Calculated properties

Q: What does ωB97M-V/C-PCM//B3LYP-D4 give for the wet-chemical oxidation of silicon by an aqueous HF/H2O2 mixture as modeled at the Si-Si bond of the Si(OH)3-SiH3 cluster (3 additional explicit water molecules, 1 M preassociated etchant, stepwise oxidation) (remark: this method missed its lab check; the change with temperature is unreliable)?
A: The log10 of the Eyring rate per bond in s⁻¹ (80 °C, 1 mol/L of preassociated etchant) is -3.3.

Task: estimate the ωB97M-V/C-PCM//B3LYP-D4 result for aqueous Si–Si bond cleavage in Si(SiH3)2(OH)-SiH3 (a cluster model of silicon) by H2O with the assistance of NH3 (with 3 extra explicit water molecules and 1 M etchant, via an associative route) (remark: this method missed its lab check; the change with temperature is unreliable; rough, as its top isn't a saddle).
Answer: log10 of the Eyring rate per bond in s⁻¹ (80 °C, 1 mol/L of etchant) 0.2

Q: What does LC-ωPBE-D3(BJ)/SMD//B3LYP-D4 give for aqueous Si-H bond oxidation with AcOOH as the oxidant in the Si(GeH3)F2-H cluster used to model SiGe (with 3 extra water molecules treated explicitly, 1 mol L⁻¹ etchant, oxidation via a multistep mechanism) (remark: this method missed its lab check; the change with temperature is unreliable)?
A: The log10 of the Eyring rate per bond in s⁻¹ (80 °C, 1 mol/L of etchant) is -1.9.

Task: estimate the ωB97M-V/C-PCM//B3LYP-D4 result for the Si(OSiH3)3-NHSiH3 + OH⁻ reaction in water (Si–N cleavage, silicon oxynitride cluster model) (with 3 extra explicit water molecules and 1 M etchant, via an associative route) (remark: this method missed its lab check; the change with temperature is unreliable; ωB97M-V's Si-N barriers are far below those from measured etch rates).
Answer: log10 of the Eyring rate per bond in s⁻¹ (80 °C, 1 mol/L of etchant) 5.3

Task: estimate the r2SCAN-D4/SMD//B3LYP-D4 result for In-P scission by HOAc (aqueous, InP modeled as the cluster In(OH)2(H2O)-PH2) (with 3 extra explicit water molecules and 1 M etchant, route where the new group first attaches to the metal) (remark: this method missed its lab check; the change with temperature is unreliable; the metal has fewer neighbors than in many solids, so may react far more easily than its film; the metal may hold too few waters; ωB97M-V's barriers on metals are below measured ones).
Answer: log10 of the Eyring rate per bond in s⁻¹ (80 °C, 1 mol/L of etchant) 0.1

Task: estimate the PBE0-D3(BJ)/SMD//B3LYP-D4 result for OH⁻-mediated Ge–Si bond scission in the SiGe model cluster GeH(SiH3)2-SiH3 in water (1 M etchant, +3 explicit H2O, direct reaction, no adduct formed) (remark: this method missed its lab check; the change with temperature is unreliable; ωB97M-V's barriers for Ge and SiGe are far above those from measured etch rates).
Answer: log10 of the Eyring rate per bond in s⁻¹ (80 °C, 1 mol/L of etchant) -8.0

Task: estimate the ωB97M-V/C-PCM//B3LYP-D4 result for the aqueous cleavage of the In-O bond of [In(OH)3-OSi(OH)3]⁻ (a cluster model of a silicate of In) by F⁻ (with 3 extra explicit water molecules and 1 M etchant, route where the new group first attaches to the metal) (remark: this method missed its lab check; the change with temperature is unreliable; continuum solvation is poor at so high a charge; the metal has fewer neighbors than in many solids, so may react far more easily than its film; the metal may hold too few waters; ωB97M-V's barriers on metals are below measured ones; forms with a further bridge, which can be much lower, were left out).
Answer: log10 of the Eyring rate per bond in s⁻¹ (80 °C, 1 mol/L of etchant) 7.4

Task: estimate the ωB97M-V/C-PCM//B3LYP-D4 result for HF attack on a Si(OH)F2-OSi(OH)3 cluster representing SiO2 with Si–O bond rupture in aqueous medium (with 3 extra explicit water molecules and 1 M etchant, via an associative route) (remark: this method missed its lab check; the change with temperature is unreliable).
Answer: log10 of the Eyring rate per bond in s⁻¹ (80 °C, 1 mol/L of etchant) 6.0

Task: estimate the PBE0-D3(BJ)/SMD//B3LYP-D4 result for OH⁻-mediated Ge–Si bond scission in the SiGe model cluster GeH2(OH)-SiH3 in water (with 3 extra explicit water molecules and 1 M etchant, via an associative route) (remark: this method missed its lab check; the change with temperature is unreliable; ωB97M-V's barriers for Ge and SiGe are far above those from measured etch rates).
Answer: log10 of the Eyring rate per bond in s⁻¹ (80 °C, 1 mol/L of etchant) -1.8

Q: What does PBE0-D3(BJ)/SMD//B3LYP-D4 give for the aqueous cleavage of the Sn-O bond of Sn(OH)3-OGa(OH)2(H2O) (a cluster model of an oxide of In, Ga, Zn or Sn, such as IGZO or ITO) by HCl (3 further explicit waters, etchant at 1 mol/L, its parts already together, a path on which the metal first binds the new group) (remark: this method missed its lab check; the change with temperature is unreliable; the metal has fewer neighbors than in many solids, so may react far more easily than its film; the metal may hold too few waters; ωB97M-V's barriers on metals are below measured ones; forms with a further bridge, which can be much lower, were left out)?
A: The log10 of the Eyring rate per bond in s⁻¹ (80 °C, 1 mol/L of preassociated etchant) is 6.3.

Task: estimate the r2SCAN-D4/SMD//B3LYP-D4 result for Ge-H bond cleavage in GeH(SiH3)2-H (SiGe cluster model) by aqueous OH⁻ (1 M etchant, +3 explicit H2O, direct reaction, no adduct formed) (remark: this method missed its lab check; the change with temperature is unreliable; ωB97M-V's barriers for Ge and SiGe are far above those from measured etch rates).
Answer: log10 of the Eyring rate per bond in s⁻¹ (80 °C, 1 mol/L of etchant) -5.2

Task: estimate the PBE0-D3(BJ)/SMD//B3LYP-D4 result for the aqueous oxidation of the Si-H bond of Si(SiH3)(NH2)(OH)-H (a cluster model of silicon with nitrogen) by HO2⁻ (with 3 extra water molecules treated explicitly, 1 mol L⁻¹ etchant, oxidation via a multistep mechanism) (remark: this method missed its lab check; the change with temperature is unreliable; probably overstates the barrier, as another protonated group would leave first).
Answer: log10 of the Eyring rate per bond in s⁻¹ (80 °C, 1 mol/L of etchant) 6.1

Q: What does ωB97M-V/C-PCM//B3LYP-D4 give for the aqueous cleavage of the Si-O bond of Si(OSiH3)2(CH3)-OSiH3 (a cluster model of a low-k organosilicate) by acetic acid (3 further explicit waters, etchant at 1 mol/L, direct path with no adduct) (remark: this method missed its lab check; the change with temperature is unreliable)?
A: The log10 of the Eyring rate per bond in s⁻¹ (80 °C, 1 mol/L of etchant) is -4.8.

Q: What does LC-ωPBE-D3(BJ)/SMD//B3LYP-D4 give for the wet-etch reaction in which HF in water breaks the Si-Si bond of silicon modeled as a Si(SiH3)F2-SiH3 cluster (with 3 extra explicit water molecules and 1 M etchant, via an associative route) (remark: this method missed its lab check; the change with temperature is unreliable)?
A: The log10 of the Eyring rate per bond in s⁻¹ (80 °C, 1 mol/L of etchant) is -1.5.

Q: What does DLPNO-CCSD(T)/CBS//B3LYP-D4 plus ωB97M-V/SMD solvation give for the aqueous cleavage of the Si-N bond of Si(NH2)2(OH)-NHSiH3 (a cluster model of silicon nitride) by acid hydrolysis with H3O⁺ (3 further explicit waters, etchant at 1 mol/L, associative path) (remark: this method missed its lab check; the change with temperature is unreliable; probably overstates the barrier, as another protonated group would leave first; ωB97M-V's Si-N barriers are far below those from measured etch rates)?
A: The log10 of the Eyring rate per bond in s⁻¹ (80 °C, 1 mol/L of etchant) is 2.4 and the log10 of the Eyring rate per bond in s⁻¹ (160 °C, 1 mol/L of etchant) is 4.1.

Task: estimate the LC-ωPBE-D3(BJ)/SMD//B3LYP-D4 result for HBr attack on a GeH2(OH)-TeGeH3 cluster representing GeTe with Ge–Te bond rupture in aqueous medium (direct reaction with 1 M pre-associated etchant without forming an adduct, 3 extra explicit solvent waters) (remark: this method missed its lab check; the change with temperature is unreliable; the vibrations don't confirm a saddle).
Answer: log10 of the Eyring rate per bond in s⁻¹ (80 °C, 1 mol/L of preassociated etchant) 2.2